Computed values

Q: What does r2SCAN give for Ni5GeSb in P4/mmm?
A: The Bader partial charge averaged over Ni sites is -0.07 e, the Bader partial charge averaged over Ge sites is 0.07 e and the Bader partial charge averaged over Sb sites is 0.28 e.

Q: What does r2SCAN give for orthorhombic uranium tungsten boride (UWB4) in Cmmm, no. 65?
A: The Bader partial charge averaged over U sites is 1.62 e, the Bader partial charge averaged over W sites is 0.79 e and the Bader partial charge averaged over B sites is -0.60 e.

Task: estimate the r2SCAN result for tetragonal Fe-Cu-Al compound FeCu3Al4 in P4/mmm, no. 123.
Answer: Bader partial charge averaged over Fe sites -2.33 e, Bader partial charge averaged over Cu sites -1.37 e and Bader partial charge averaged over Al sites 1.61 e

Q: What does r2SCAN give for orthorhombic Y-Ni-Ir-Al compound Y2NiIrAl4 in Amm2, no. 38?
A: The Bader partial charge averaged over Y sites is 1.64 e, the Bader partial charge averaged over Ni sites is -3.06 e, the Bader partial charge averaged over Ir sites is -4.35 e and the Bader partial charge averaged over Al sites is 1.03 e.

Q: What does r2SCAN+rVV10 give for C16H12ClFO3S in P-1?
A: The Bader partial charge averaged over C sites is 0.08 e, the Bader partial charge averaged over H sites is 0.08 e, the Bader partial charge averaged over O sites is -1.30 e, the Bader partial charge averaged over S sites is 2.70 e, the Bader partial charge averaged over Cl sites is -0.26 e and the Bader partial charge averaged over F sites is -0.69 e.

Q: What does r2SCAN+rVV10 give for Al(C4O4)(OH)·3H2O in P-1?
A: The Bader partial charge averaged over Al sites is 2.61 e, the Bader partial charge averaged over H sites is 0.65 e, the Bader partial charge averaged over C sites is 0.88 e and the Bader partial charge averaged over O sites is -1.34 e.

Task: estimate the r2SCAN result for rhombohedral sodium beryllium phosphide (Na4BeP2) in R-3m, no. 166.
Answer: Bader partial charge averaged over Na sites 0.81 e, Bader partial charge averaged over Be sites 1.51 e and Bader partial charge averaged over P sites -2.38 e

Q: What does r2SCAN give for monoclinic lithium cadmium oxide (Li2Cd5O5) in C2/m, no. 12?
A: The Bader partial charge averaged over Li sites is 0.89 e, the Bader partial charge averaged over Cd sites is 0.97 e and the Bader partial charge averaged over O sites is -1.32 e.

Q: What does r2SCAN give for rhombohedral Zr-Nb compound ZrNb7 in R-3m, no. 166?
A: The Bader partial charge averaged over Zr sites is 0.76 e and the Bader partial charge averaged over Nb sites is -0.11 e.

Q: What does r2SCAN give for tetragonal Pr5B2C5 in P4/ncc, no. 130?
A: The Bader partial charge averaged over Pr sites is 1.66 e, the Bader partial charge averaged over B sites is 1.53 e and the Bader partial charge averaged over C sites is -2.27 e.

Q: What does r2SCAN+rVV10 give for orthorhombic NaH3S in Pmc21, no. 26?
A: The Bader partial charge averaged over Na sites is 0.87 e, the Bader partial charge averaged over H sites is -0.03 e and the Bader partial charge averaged over S sites is -0.77 e.

Q: What does r2SCAN+U give for tetragonal U2RbO5F in P4/mmm, no. 123?
A: The Bader partial charge averaged over Rb sites is 0.84 e, the Bader partial charge averaged over U sites is 2.91 e, the Bader partial charge averaged over O sites is -1.18 e and the Bader partial charge averaged over F sites is -0.75 e.